1T-NbTe2 by rev-vdW-DF2 → net spin moment 0.00 μB per atom
Cu3TaTe4 in P-43m by HSE → net spin moment 0.00 μB per atom
In7Al8IrO24 in P-3m1 by r2SCANh → computed E_g 2.47 eV
Be3MgTe6Zn2 in I-42d, carriers: holes by HSE06 with spin-orbit coupling where it matters, averaged at 300 K, over all directions → direction-averaged hole mass from HSE06 0.48 m₀
Ge5N2Sr6 in Pmmn by r²SCAN → formation energy -0.78 eV/atom
FeGa2Ge in P42nm by r2SCAN+rVV10 → density 7.25 g/cc, atomization energy per atom 3.75 eV/atom
HgP8Zn3 in Pc, neutral missing zinc atom (v_Zn), Zn-rich by r²SCAN → ΔE_f 2.48 eV
Be3Cd4S8Zn in P1, (1-10) surface plane by r2SCAN+rVV10 → surface energy 0.61 J m-2
Ta2Ru3Cd4 in I4/mmm by r²SCAN → net spin moment 0.00 μB per atom
BrGe15P8Te3 in Pm-3n by r2SCAN+rVV10 → cell volume per atom 20.6 Å³/atom
orthorhombic Cu2GeSe3, (101) surface plane by r²SCAN → surface energy 0.33 J m-2
Hf8N5 in P-4m2 by r²SCAN → density 13.42 g/cc, decomposition energy (negative if stable) 76 meV atom⁻¹, atomization energy per atom 7.23 eV/atom, DOS at E_F 0.43 per eV per atom
K2MgPd3S2 in P-3m1 by r²SCAN → formation energy -0.73 eV/atom
FePd3 in P-3m1, (0001) surface plane by r²SCAN → WF 4.84 eV
FeN3V2 in P-6m2, neutral missing nitrogen atom (Va_N), N-rich by r²SCAN → ΔE_f 0.52 eV
B2NiW2 in Immm by r²SCAN → formation energy -0.46 eV/atom
KLiS4 in C2/c by r²SCAN → bulk modulus B 11 GPa
HfTiCu in P63/mmc, (0001) surface by r²SCAN → surface energy 1.92 J m-2
Sc4ZrN5 in Immm by r2SCAN+rVV10 → density 4.96 g/cc, decomposition energy (negative if stable) 4 meV atom⁻¹, atomization energy per atom 6.93 eV/atom, DOS at E_F 0.14 per eV per atom
phenakite-type Be2GeO4, nitrogen on the oxygen site (N_O) by the study of a defect (r2SCAN, against HSE06's band edges) → energy of formation of the defect with the Fermi energy at the gap centre, in the growth limit that favours it 2.94 eV
Li4MgO3 in C2/c by HSEsol → computed E_g 5.96 eV
CsHf5N8Sc2 in R-3m by r²SCAN → density 9.90 g/cc, decomposition energy (negative if stable) 47 meV atom⁻¹, atomization energy per atom 6.76 eV/atom, DOS at E_F 0.19 per eV per atom
NbO3Rb in P2/c by r²SCAN → density 4.32 g/cc, decomposition energy (negative if stable) -56 meV atom⁻¹, atomization energy per atom 5.87 eV/atom
Sn3Si2O(PO4)6 in R-3 by r²SCAN → cell volume per atom 14.4 Å³/atom